monoclinic Ca$_5$SrO$_6$ (C2/m); r²SCAN; atomic volume: 14.3 Å³ per atom
hexagonal AlY$_3$N$_2$ (P6$_3$/mmc); r²SCAN+rVV10; atomic volume: 18.3 Å³ per atom
orthorhombic PtHf$_{44}$B$_{90}$ (Cmmm); GGA-PBEsol; atomic volume: 9.7 Å³ per atom
tetragonal Ga$_2$Cu$_2$Th (P4/nmm); r²SCAN; atomic volume: 17.6 Å³ per atom
cubic ErAgRb$_2$Cl$_6$ (Fm$\bar{3}$m); r²SCAN+rVV10; atomic volume: 28.9 Å³ per atom
Pb7Ga16SnTe16Se16 (C2); HSEsol; atomic volume: 28.8 Å³ per atom
Ga15IrSe40 (P1); r²SCAN+rVV10; atomic volume: 25.6 Å³ per atom
tetragonal Cu$_4$Rh (I4/m); r²SCAN; atomic volume: 12.0 Å³ per atom